{"compound": "NbGeAs", "space_group": "P4/nmm", "system": "(001) surface", "method": "r²SCAN", "surface energy [J m-2]": 1.0}